[ωB97M-V/C-PCM//B3LYP-D4] aqueous-phase hydrolysis of the Ga-Sb linkage by H₃O⁺ in the GaCl₂(H₂O)-SbH₂ cluster representing GaSb, extra explicit H2O: 3, etchant: 1 mol/L, reaction type: hydrolysis (remark: this method missed its lab check; the change with temperature is unreliable; the metal has fewer neighbors than in many solids, so may react far more easily than its film; the metal may hold too few waters; ωB97M-V's barriers on metals are below measured ones): log10 of the Eyring rate per bond in s⁻¹ (80 °C, 1 mol/L of etchant) = -4.0, log10 of the Eyring rate per bond in s⁻¹ (160 °C, 1 mol/L of etchant) = -2.7
[r²SCAN+rVV10] tetragonal (P42/nmc) ZrO2 with uncompensated vacancies on 1.56% of the O sites, clamped to the polar phase's (001) plane at +2% biaxial strain, in its own lowest orientation, Zr32O63 cell (remark: the tetragonal cell is distorted, and is tetragonal only on average): mean Born effective charge of Zr = 5.16 e, mean Born effective charge of O = -2.62 e